Formula, Symmetry, Method, Result
Ta4Mo5, "I4/mmm, #139", r²SCAN, nearest-neighbour bond length d(Ta–Mo) 2.74 angstrom; Mo–Mo nearest-neighbor distance 2.78 angstrom
Rh3PtZn4, P4/mmm, r²SCAN, nearest-neighbour bond length d(Rh–Zn) 2.57 angstrom; nearest-neighbour bond length d(Pt–Zn) 2.64 angstrom
La4ZnSe3, "I4/mmm, #139", r2SCAN+rVV10, nearest-neighbour bond length d(La–Se) 3.03 angstrom; nearest-neighbour bond length d(La–Zn) 3.06 angstrom
VWPt6, "P-6m2, #187", r²SCAN, Pt–Pt nearest-neighbor distance 2.69 angstrom; nearest-neighbour bond length d(V–Pt) 2.76 angstrom; nearest-neighbour bond length d(W–Pt) 2.76 angstrom
MgZrIrCu, "F-43m, #216", r²SCAN, nearest-neighbour bond length d(Mg–Cu) 2.77 angstrom; nearest-neighbour bond length d(Mg–Ir) 2.77 angstrom; nearest-neighbour bond length d(Zr–Ir) 2.77 angstrom
Sr3Ag3Al2, "Pnma, #62", r²SCAN, nearest-neighbour bond length d(Ag–Al) 2.58 angstrom; nearest-neighbour bond length d(Sr–Ag) 3.17 angstrom
La2Ni12Si7, "P-6, #174", r²SCAN, nearest-neighbour bond length d(Ni–Si) 2.20 angstrom; nearest-neighbour bond length d(La–Ni) 3.00 angstrom; nearest-neighbour bond length d(La–Si) 3.06 angstrom
NaSrFe4As4, "Cmmm, #65", r²SCAN, nearest-neighbour bond length d(Fe–As) 2.43 angstrom; nearest-neighbour bond length d(Na–As) 3.19 angstrom; nearest-neighbour bond length d(Sr–As) 3.25 angstrom
CaAu9Bi2, "R-3m, #166", r²SCAN, Au–Au nearest-neighbor distance 2.79 angstrom; nearest-neighbour bond length d(Ca–Au) 3.24 angstrom; nearest-neighbour bond length d(Au–Bi) 3.28 angstrom
V4WRu5, "P4/mmm, #123", r²SCAN, nearest-neighbour bond length d(V–Ru) 2.51 angstrom; nearest-neighbour bond length d(W–Ru) 2.81 angstrom
C14H18N2O4S, "P-1, #2", r2SCAN+rVV10, nearest-neighbour bond length d(H–N) 1.01 angstrom; nearest-neighbour bond length d(C–H) 1.08 angstrom; nearest-neighbour bond length d(C–O) 1.24 angstrom; nearest-neighbour bond length d(C–N) 1.33 angstrom; C–C nearest-neighbor distance 1.38 angstrom; nearest-neighbour bond length d(O–S) 1.45 angstrom
Li3Y2NpS6, "C2/m, #12", r²SCAN, nearest-neighbour bond length d(Li–S) 2.68 angstrom; nearest-neighbour bond length d(Y–S) 2.74 angstrom; nearest-neighbour bond length d(Np–S) 2.80 angstrom
Tl2GaSnSe4, "C2, #5", r2SCAN+rVV10, nearest-neighbour bond length d(Ga–Se) 2.42 angstrom; nearest-neighbour bond length d(Sn–Se) 2.67 angstrom; nearest-neighbour bond length d(Tl–Se) 2.91 angstrom
Rb2LaNdS4, "P2/m, #10", r2SCAN+rVV10, nearest-neighbour bond length d(Nd–S) 2.87 angstrom; nearest-neighbour bond length d(La–S) 2.90 angstrom; nearest-neighbour bond length d(Rb–S) 3.33 angstrom
BaRh(PO4)2, "C2/m, #12", r²SCAN, nearest-neighbour bond length d(P–O) 1.51 angstrom; nearest-neighbour bond length d(Rh–O) 1.95 angstrom; nearest-neighbour bond length d(Ba–O) 2.78 angstrom
AcI3, "P6_3/m, #176", r2SCAN+rVV10, nearest-neighbour bond length d(Ac–I) 3.42 angstrom
Ca2Cu3AlGe4, "P-4m2, #115", r²SCAN, nearest-neighbour bond length d(Cu–Ge) 2.39 angstrom; nearest-neighbour bond length d(Al–Ge) 2.55 angstrom; nearest-neighbour bond length d(Ca–Cu) 3.09 angstrom
Ca2MgIn9, "P4/mmm, #123", r²SCAN, In–In nearest-neighbor distance 3.20 angstrom; nearest-neighbour bond length d(Mg–In) 3.20 angstrom; nearest-neighbour bond length d(Ca–In) 3.30 angstrom
CsCrTiF6, "C2, #5", r2SCAN+U, nearest-neighbour bond length d(Ti–F) 1.90 angstrom; nearest-neighbour bond length d(Cr–F) 1.99 angstrom; nearest-neighbour bond length d(Cs–F) 3.00 angstrom
Ag6NiF8, "R-3, #148", r2SCAN+U, nearest-neighbour bond length d(Ni–F) 2.00 angstrom; nearest-neighbour bond length d(Ag–F) 2.37 angstrom
CrFePt14, P4/mmm, r²SCAN, nearest-neighbour bond length d(Cr–Pt) 2.73 angstrom; nearest-neighbour bond length d(Fe–Pt) 2.73 angstrom; Pt–Pt nearest-neighbor distance 2.73 angstrom
Y2Rh4PtB4, Fmmm, r²SCAN, nearest-neighbour bond length d(Rh–B) 2.09 angstrom; nearest-neighbour bond length d(Pt–B) 2.16 angstrom; nearest-neighbour bond length d(Y–B) 2.93 angstrom
K3Ce2PaSe6, "C2/m, #12", r2SCAN+rVV10, nearest-neighbour bond length d(Pa–Se) 2.93 angstrom; nearest-neighbour bond length d(Ce–Se) 3.01 angstrom; nearest-neighbour bond length d(K–Se) 3.27 angstrom
Cs6ZnCoO5, "Cm, #8", r2SCAN+U+rVV10, nearest-neighbour bond length d(Co–O) 1.82 angstrom; nearest-neighbour bond length d(Zn–O) 1.88 angstrom; nearest-neighbour bond length d(Cs–O) 2.82 angstrom